PBEsol ΔSCF on r2SCAN+rVV10 geometries predicts that a surface Hf atom (bonded to 6 O; 1.5 Å below the adsorbate-free surface's top heavy atom) beside the adsorbed product of the step O-H* + (O)2HfCl2* → (O)3HfCl* + HCl (earlier: HfCl4 binds at O-H and loses Cl as HCl, then the grafted group loses Cl as HCl to another O-H) on hydroxylated m-HfO2(001) slab with 7.6 bridge-bonded OH per nm² of surface (surface concentration Γ = 0.95 nm⁻²) (remark: its lab check passed, but had no case like this; its calibration, in a metal, may not carry over; the product may have lower forms; less sure for a transition metal in a compound) has a Hf 4f7/2 core ionization energy (relative to the vacuum level of the surface with no adsorbate, calibrated using one experimental peak) of 20.79 eV.